With r²SCAN, we obtain for ZrNbGe2Sb2 [P4mm] a plasma frequency of 3.10 eV, a rms Fermi velocity of 5.11 ×10⁵ m/s, a resistivity times mean free path of 27.6 ×10⁻¹⁶ Ω m², a lowest plasma frequency of 1.63 eV, a highest plasma frequency of 3.62 eV and a resistivity times mean free path along best axis of 20.6 ×10⁻¹⁶ Ω m².
Calculations on monoclinic Bi2Sr [#11] with r2SCAN+rVV10 yield a plasma frequency of 2.15 eV, a rms Fermi velocity of 5.05 ×10⁵ m/s, a resistivity times mean free path of 59.2 ×10⁻¹⁶ Ω m², a lowest plasma frequency of 1.27 eV, a highest plasma frequency of 2.72 eV and a resistivity times mean free path along best axis of 40.9 ×10⁻¹⁶ Ω m².